DFT results

Crystal, Symmetry, System, Functional, Result
Sn4FeMn, P4/nbm, -, r²SCAN, G 49 GPa; elastic modulus 118 GPa
ZrSi2N4, Pbam, -, r²SCAN, volume per atom 11 A^3/atom
SnAlO2, P21/c, -, r²SCAN+rVV10, volume per atom 13 A^3/atom
Mo3Mn, P4/mmm, (114) surface, r²SCAN, E_vac − E_F 4.1 eV
VWN3, Pca21, -, r²SCAN, calculated lowest direct bandgap 0.24 eV
Ni9Hf2Ge, P4/mmm, -, "r²SCAN, harmonic", "r2SCAN frequency of the lowest optical mode at Γ (negative values denote imaginary frequencies) 88 cm-1; ω_max(Γ) (r2SCAN, no LO-TO splitting) 273 cm-1; lowest cell-doubling phonon frequency (r2SCAN, negative if imaginary) 49 cm-1; largest imaginary phonon frequency (r2SCAN, given as negative, 0 if none) 0 cm-1; highest phonon frequency calculated with r2SCAN 276 cm-1; mean phonon wavenumber at the r²SCAN level 182 cm-1"
Th2COTe, I-4m2, -, r²SCAN+rVV10, G 39 GPa; elastic modulus 100 GPa
Ga2ZnO2, P21/m, -, r²SCAN, crystallographic density D_x 6.08 g/cm³; E_hull (compound itself excluded from the hull) 90 meV atom⁻¹; cohesive energy of the solid 3.89 eV atom⁻¹; density of states at the Fermi energy 0.12 per eV per atom
Co2GeS4, I-42m, -, HSE06, calculated energy gap 2.9 eV
RuAlNi2Mg2O8, Cmm2, -, r²SCAN+U, crystallographic density D_x 4.79 g/cm³
Mo2Ta2SiB6, Cmmm, -, r²SCAN, volume per atom 10 A^3/atom
SrPtAl, P-6m2, (0001) surface, r²SCAN, surface energy per unit area 0.9 J m-2